{"compound": "Ni_Ta defect 1.3 Å beneath the Al-terminated (110) surface of Al₃Ta", "method": "r²SCAN+rVV10 on rescaled rev-vdW-DF2 geometries", "remark": "the same calculation in rev-vdW-DF2 missed its lab check on pure metals", "energy of substituting an atom from ferromagnetic solid nickel for tantalum, with the removed atom going to solid tantalum [eV]": 1.32, "solute segregation energy (zero at the corresponding site 4.0 Å deep, negative where this site is more stable) [eV]": 0.14}
{"compound": "gas-phase reaction AlH3(NMe3) + NH3 → AlH2(NH2)(NMe3) + H2", "method": "CCSD(T)//PBE0-D3(BJ)", "remark": "not checked against measurements", "ΔH(298 K) of reaction [kJ mol⁻¹]": -68.4}
{"compound": "delta-zirconium dihydride", "space_group": "Fm3̄m", "system": "structure optimized with r2SCAN", "method": "r²SCAN + Boltzmann transport with a constant mean free path", "remark": "not checked against measurements; the lattice has imaginary phonons at 295 K in one or more functionals", "transverse orbital magnetoresistance Δρ/ρ at Bλ = 100 T nm (averaged over three axes) [%]": 0.53, "transverse orbital magnetoresistance Δρ/ρ at Bλ = 1000 T nm (averaged over three axes) [%]": 29, "longitudinal orbital magnetoresistance Δρ/ρ at Bℓ = 100 T nm, averaged over three axes [%]": 0.36, "longitudinal orbital magnetoresistance Δρ/ρ at Bℓ = 1000 T nm, averaged over three axes [%]": 13}
{"compound": "amorphous InGaZnO4", "system": "Zn atom (bonded to 4 O; 3.38 Å from the defect) at an O vacancy holding two H (charge 0; as two H on metals; the missing O was bonded to 3 In and 1 Zn; nearest metals In at 2.1 Å, In at 2.3 Å, Zn at 2.3 Å, In at 2.4 Å and Zn at 2.9 Å)", "method": "HSE06 on r²SCAN geometries", "remark": "such values missed their lab check; a learned potential made the glass; includes a lasting rearrangement of the glass", "C_Q(⁶⁷Zn) [MHz]": 22.1}
{"compound": "TaIr", "space_group": "Pmma", "system": "r2SCAN-relaxed structure, b < c < a", "method": "r²SCAN + spin-orbit coupling + Boltzmann transport with a constant mean free path", "remark": "not checked against measurements", "transverse orbital magnetoresistance Δρ/ρ at Bλ = 100 T nm (averaged over three axes) [%]": 3.2, "transverse orbital magnetoresistance Δρ/ρ at Bλ = 1000 T nm (averaged over three axes) [%]": 66, "longitudinal orbital magnetoresistance Δρ/ρ at Bℓ = 100 T nm, averaged over three axes [%]": 0.39, "longitudinal orbital magnetoresistance Δρ/ρ at Bℓ = 1000 T nm, averaged over three axes [%]": 6.3}
{"compound": "Cl adsorbed on clean Cu(100), coverage 7.9 nm⁻²", "system": "cell area 1.01 nm²", "method": "r²SCAN+rVV10", "Q_Bader (mean) of added Cl bound to 4 Cu [e]": -0.54, "mean Cl-Cu bond length for added Cl bonded to 4 Cu [Å]": 2.424}
{"compound": "gas-phase ion-pair formation e⁻ + RhCp(CO) → RhCp⁻ + CO⁺ + e⁻", "method": "r²SCAN-D4//ωB97X-D3(BJ)", "remark": "not checked against measurements; a ground state's spin is unsure", "minimum energy thermochemically required for the reaction at 0 K [eV]": 15.38}
{"compound": "c-boron nitride", "system": "interstitial hydrogen, charge state 0, total spin 1/2, approximate point group C3v", "method": "HSE", "combined contribution of all boron atoms to the net spin magnetisation [electrons]": 0.56, "combined contribution of all hydrogen atoms to the net spin magnetisation [electrons]": 0.15, "combined contribution of all nitrogen atoms to the net spin magnetisation [electrons]": 0.28}
{"compound": "isolated neutral N–Cl diatomic system", "system": "most stable electronic state found, plus sign indicates excess positive charge on the Cl side", "method": "scalar-relativistic r²SCAN", "μ(R = 0.1 Å) [D]": 3.27, "μ(R = 0.125 Å) [D]": 3.05, "μ(R = 0.15 Å) [D]": -4.00, "μ(R = 0.2 Å) [D]": -4.58, "μ(R = 0.25 Å) [D]": -4.72, "μ(R = 0.3 Å) [D]": -4.70}
{"compound": "β-PbF2(111)", "system": "reaction Pb* + F* + Si(CH3)3(OCH3)(g) → Pb(OCH3)* + SiF(CH3)3(g) at a top Pb atom (originally bonded to 7 F), 1.35 nm² cell", "method": "r²SCAN+rVV10", "remark": "not checked against measurements", "ΔE of ligand uptake [eV]": -0.03}
{"compound": "Sc₄Ir₇Ge₆", "space_group": "Im3̄m", "system": "structure optimized with r2SCAN", "method": "HSE", "Fermi velocity averaged over the Fermi surface [×10⁵ m/s]": 4.08}
{"compound": "near-interface Si dangling-bond defect (two Ge neighbors, one O neighbor) in HfO₂/SiO₂/strained Si₀.₇₅Ge₀.₂₅(001) (lattice-matched in plane to Si)", "system": "0.4 Å into the Si0.75Ge0.25 from interface 4, the lower (001) face of Si0.75Ge0.25 against SiO2, total charge +1, reaction: Si-H + H in a bond of the channel → bare Si + H2", "method": "r²SCAN + transition-state theory with a kT/h prefactor", "remark": "one path at one site in one model; the same calculation in HSE06 missed its lab check", "log10(k_f/s⁻¹) with zero-point energy correction at 125 °C": -1.5, "log10(k_f/s⁻¹) with zero-point energy correction at 400 °C": 4.6, "log10 of the backward rate constant in s⁻¹, including ZPE correction, at 125 °C": 2.8, "log10 of the backward rate constant in s⁻¹, including ZPE correction, at 400 °C": 7.1}
{"compound": "pristine rhodium (111) substrate", "system": "surface Rh atom (bonded to 9 Rh, and to N and Zr of the adsorbate; 0.2 Å above the adsorbate-free surface's top heavy atom; one of 3 alike) beside intact adsorbed Zr(NMe2)4, surface coverage 1.01 nm⁻²", "method": "r²SCAN+rVV10", "smallest bond length d(Rh–Rh) [Å]": 2.64, "maximum Rh–Rh bond length [Å]": 2.84, "interatomic distance of the Rh-N bond (substrate to adsorbate) [Å]": 2.17, "interatomic distance of the Rh-Zr bond (substrate to adsorbate) [Å]": 2.83}
{"compound": "(010) surface of YF₃", "system": "reaction Y(NMe2)* + F* + HNMe2(g) → Y(NMe2)2* + HF(g) at a top Y atom (originally bonded to 8 F), cell area 1.66 nm²", "method": "rev-vdW-DF2//r²SCAN+rVV10", "remark": "not checked against measurements; a state may be metastable", "ΔE of ligand uptake [eV]": 1.51}
{"compound": "the reaction CH2NH* → CHNH* + H* on Hf/N-terminated HfN(100)", "method": "optB88-vdW//rev-vdW-DF2", "remark": "the same calculation in rev-vdW-DF2 missed its lab check; the program warned about an electronic state", "activation barrier relative to the adsorbed reactant [eV]": 0.70, "transition-state energy relative to the gas-phase reactant [eV]": -1.44}
{"compound": "MoP (325̄1) twin boundary (WC type)", "method": "r²SCAN + Landauer transport", "remark": "this method missed its lab check on pure metals' clean boundaries", "RA product [fΩ m²]": 2.86, "mean reflection coefficient for electrons [%]": 63.6, "G/A (Landauer) [×10¹⁵ S/m²]": 0.2220}
{"compound": "TiN (100), bare", "system": "reaction [CH3S]* + MoCl5 → Cl* + [CH3S]MoCl4 at a full inhibitor layer of methanethiol (bound by MeSH → CH3S* + ½ H2; 6.2 per nm²), supercell area of 1.78 nm²", "method": "r²SCAN+rVV10", "remark": "not checked against measurements; from a constrained structure, not a true saddle; its electronic state is in doubt; the adsorbed precursor is ionized, so this holds only at about one per cell", "barrier height measured from the adsorbed state [eV]": 0.93}
{"compound": "amorphous AlOF", "system": "reaction Al(OCH3)2* + F* → Al vacancy + AlF(OCH3)2(g) at a top Al atom (originally bonded to 4 F and 2 O), in a rebuilt form of the surface, 1.39 nm² cell", "method": "rev-vdW-DF2//r²SCAN+rVV10", "remark": "not checked against measurements; one site of one small amorphous model", "desorption energy (E_des) of the etch product [eV]": 5.61}
{"compound": "amorphous SiO₂ surface with an OH density of 4.1 nm⁻²", "system": "reaction O-H* + MoO2Cl2 → O-MoO2Cl* + HCl at a full inhibitor layer of hexamethyldisilazane (bound by SiMe3(NHSiMe3) + H* → SiC3H9* + SiC3H11N; 2.8 per nm²), supercell area of 1.45 nm²", "method": "ωB97M-V//r²SCAN+rVV10", "remark": "not checked against measurements; one patch of a glass that a learned potential made; the slab has a lower form", "saddle-point energy relative to the isolated reactants [eV]": 0.68, "barrier height measured from the adsorbed state [eV]": 1.15, "reaction energy from the separated reactants to the adsorbed products [eV]": -0.05, "reaction energy to the fully separated products, referenced to the separated reactants [eV]": 0.13}
{"compound": "bare W(110)", "system": "reaction [S]* + Hf(OiPr)4 → OiPr* + [S]Hf(OiPr)3* (Hf(OiPr)4 = tetraisopropoxohafnium) at a full inhibitor layer of butanethiol (bound by BuSH → C4H9* + S* + ½ H2; 2.7 per nm²), 1.48 nm² cell, gas at 10 Pa", "method": "transition-state theory on optB88-vdW//r²SCAN+rVV10", "remark": "not checked against measurements; an unconfirmed saddle; its electronic state is in doubt; the product can fall back, so it assumes a further step that takes 1 s; with estimated vibrations", "log10 of the site-normalized net reaction rate in s⁻¹ at 150 °C, with competing channels neglected": -12.2, "log10 of the site-normalized net reaction rate in s⁻¹ at 250 °C, with competing channels neglected": -13.5, "log10 of the site-normalized net reaction rate in s⁻¹ at 350 °C, with competing channels neglected": -14.3}
{"compound": "amorphous Al₂O₃ surface with an OH density of 7.2 nm⁻²", "system": "reaction C10H23OSi* + H* → C10H24OSi at a full inhibitor layer of (dimethylamino)dimethyl(octyl)silane (bound by SiMe2(nOct)(NMe2) + H* → SiC10H23* + C2H7N; 2.7 per nm²), supercell area of 1.11 nm²", "method": "optB88-vdW//r²SCAN+rVV10", "remark": "r2SCAN+rVV10 missed its lab check on layers' densities and losses; one patch of a glass that a learned potential made; the slab has a lower form", "reaction energy before product desorption [eV]": 0.19, "reaction energy with products at infinite separation [eV]": 2.31, "gaseous product desorption energy [eV]": 2.12}
{"compound": "gaseous MnO2Cl⁻", "system": "anion of: chlorodioxomanganese", "method": "ωB97M-V//ωB97X-D3(BJ)", "remark": "a ground state's spin is unsure", "ground state multiplicity M": 4}
{"compound": "gas-phase dissociation Sn(hmds)2 → Sn(hmds) + hmds", "system": "hmds: bis(trimethylsilyl)amido", "method": "ωB97M-V//ωB97X-D3(BJ)", "remark": "not checked against measurements", "bond dissociation energy at 0 K [eV]": 3.40}
{"compound": "gaseous ZnEtCl", "system": "name: chloro(ethyl)zinc", "method": "B2GP-PLYP-D3(BJ)//ωB97X-D3(BJ)", "first vertical ionization energy [eV]": 10.21}